Simulation summary

hybrid DFT (HSE06) predicts that amorphous gallium zinc oxide (1:1 Ga:Zn) with one O replaced by F (O site, first shell in the undefected cell: 2 Ga at 1.92, 1.96 Å + 2 Zn at 2.00, 2.21 Å) (remark: a learned potential made the glass; not checked against measurements; one site in one model; the ion has left its site, so it's more like an interstitial near a neutral vacancy) has a (+1/-1) charge transition level below the CBM of -0.46 eV.

ωB97M-V//PBE0-D3(BJ) gives the gas-phase reaction GeCl3(OiPr) → GeCl3 + OiPr (remark: not checked against measurements) a bond dissociation enthalpy (BDE) at 298 K of 358.8 kJ mol⁻¹, a Gibbs free energy of reaction at 298 K and 1 bar of 303 kJ mol⁻¹, a Gibbs free energy of reaction at 500 K and 1 bar of 263 kJ mol⁻¹ and a Gibbs free energy of reaction at 700 K and 1 bar of 223 kJ mol⁻¹.